Computed values

* Sr2BaPo3 (P-3m1, No. 164): r²SCAN + SOC VB spin splitting 0.00 meV, valence-band linear Rashba/Dresselhaus spin-splitting coefficient 0.00 eV Å, conduction-electron spin splitting 0.00 meV, conduction-band spin-splitting constant α 0.00 eV Å
* SnHg2F8 (C2/m, No. 12): r²SCAN + SOC VB spin splitting 0.00 meV, valence-band linear Rashba/Dresselhaus spin-splitting coefficient 0.00 eV Å, conduction-electron spin splitting 0.00 meV, conduction-band spin-splitting constant α 0.00 eV Å
* VUNaO6 (P2_1/c, No. 14): r²SCAN + SOC VB spin splitting 0.00 meV, valence-band linear Rashba/Dresselhaus spin-splitting coefficient 0.00 eV Å, conduction-electron spin splitting 0.00 meV, conduction-band spin-splitting constant α 0.00 eV Å
* Ta2Ac2O7Cl2 (C2/m, No. 12): r²SCAN + SOC VB spin splitting 0.00 meV, valence-band linear Rashba/Dresselhaus spin-splitting coefficient 0.00 eV Å, conduction-electron spin splitting 0.00 meV, conduction-band spin-splitting constant α 0.00 eV Å
* K5AuSb2 (R-3m): r²SCAN + SOC VB spin splitting 0.00 meV, valence-band linear Rashba/Dresselhaus spin-splitting coefficient 0.00 eV Å, conduction-electron spin splitting 0.00 meV, conduction-band spin-splitting constant α 0.00 eV Å
* Mg2PbRb3Cl9 (P-3m1, No. 164): r²SCAN + SOC VB spin splitting 0.00 meV, valence-band linear Rashba/Dresselhaus spin-splitting coefficient 0.00 eV Å, conduction-electron spin splitting 0.00 meV, conduction-band spin-splitting constant α 0.00 eV Å
* C15H10O3 (Cc, No. 9): r²SCAN + SOC VB spin splitting 0.00 meV, conduction-electron spin splitting 0.00 meV
* CuBi2SbSe5 (Cmc2_1, No. 36): r²SCAN + SOC VB spin splitting 14 meV, valence-band linear Rashba/Dresselhaus spin-splitting coefficient 0.27 eV Å, conduction-electron spin splitting 310 meV, conduction-band spin-splitting constant α 1.2 eV Å
* AgBaAsSe3 (C2/m, No. 12): r²SCAN + SOC VB spin splitting 0.00 meV, valence-band linear Rashba/Dresselhaus spin-splitting coefficient 0.00 eV Å, conduction-electron spin splitting 0.00 meV, conduction-band spin-splitting constant α 0.00 eV Å
* Sn4Au4Zr2Hf (I-42m, No. 121): r²SCAN + SOC VB spin splitting 5 meV, valence-band linear Rashba/Dresselhaus spin-splitting coefficient 0.28 eV Å, conduction-electron spin splitting 24 meV, conduction-band spin-splitting constant α 0.28 eV Å
* PaLiF6 (R-3, No. 148): r²SCAN + SOC VB spin splitting 0.00 meV, valence-band linear Rashba/Dresselhaus spin-splitting coefficient 0.00 eV Å, conduction-electron spin splitting 0.00 meV, conduction-band spin-splitting constant α 0.00 eV Å
* Cs2S2 (P4_12_12, No. 92): r²SCAN + SOC VB spin splitting 6 meV, valence-band linear Rashba/Dresselhaus spin-splitting coefficient 0.09 eV Å, conduction-electron spin splitting 4 meV
* CsK2AgS2 (Pnnm): r²SCAN + SOC VB spin splitting 0.00 meV, valence-band linear Rashba/Dresselhaus spin-splitting coefficient 0.00 eV Å, conduction-electron spin splitting 0.00 meV, conduction-band spin-splitting constant α 0.00 eV Å
* Ag2TlICl2 (P2_1/m, No. 11): r²SCAN + SOC VB spin splitting 0.00 meV, valence-band linear Rashba/Dresselhaus spin-splitting coefficient 0.00 eV Å, conduction-electron spin splitting 0.00 meV, conduction-band spin-splitting constant α 0.00 eV Å
* Nb2BaO6 (Pbam, No. 55): r²SCAN + SOC VB spin splitting 0.00 meV, valence-band linear Rashba/Dresselhaus spin-splitting coefficient 0.00 eV Å, conduction-electron spin splitting 0.00 meV, conduction-band spin-splitting constant α 0.00 eV Å
* NbTl2CsS4 (I-42m, No. 121): r²SCAN + SOC VB spin splitting 0.00 meV, valence-band linear Rashba/Dresselhaus spin-splitting coefficient 0.19 eV Å, conduction-electron spin splitting 300 meV
* Ti2Bi2O7 (C2/m, No. 12): r²SCAN + SOC VB spin splitting 0.00 meV, valence-band linear Rashba/Dresselhaus spin-splitting coefficient 0.00 eV Å, conduction-electron spin splitting 0.00 meV, conduction-band spin-splitting constant α 0.00 eV Å
* W4Nb3La7O30 (P-1, No. 2): r²SCAN + SOC VB spin splitting 0.00 meV, valence-band linear Rashba/Dresselhaus spin-splitting coefficient 0.00 eV Å, conduction-electron spin splitting 0.00 meV, conduction-band spin-splitting constant α 0.00 eV Å
* C5H4O3 (P2_1/c, No. 14): r²SCAN + SOC VB spin splitting 0.00 meV, valence-band linear Rashba/Dresselhaus spin-splitting coefficient 0.00 eV Å, conduction-electron spin splitting 0.00 meV, conduction-band spin-splitting constant α 0.00 eV Å
* Ba2CdSi2O7 (P-421m): r²SCAN + SOC VB spin splitting 0.00 meV, conduction-electron spin splitting 0.00 meV
* CsAgPdBr6 (P312): r²SCAN + SOC VB spin splitting 21 meV, conduction-electron spin splitting 1 meV
* BiTeBr (P6_3mc, No. 186): r²SCAN + SOC VB spin splitting 180 meV, conduction-electron spin splitting 150 meV, conduction-band spin-splitting constant α 2.3 eV Å
* Hg3B2O6 (R-3c, No. 167): r²SCAN + SOC VB spin splitting 0.00 meV, valence-band linear Rashba/Dresselhaus spin-splitting coefficient 0.00 eV Å, conduction-electron spin splitting 0.00 meV, conduction-band spin-splitting constant α 0.00 eV Å
* ZnTlKBr4 (P2_1/m, No. 11): r²SCAN + SOC VB spin splitting 0.00 meV, valence-band linear Rashba/Dresselhaus spin-splitting coefficient 0.00 eV Å, conduction-electron spin splitting 0.00 meV, conduction-band spin-splitting constant α 0.00 eV Å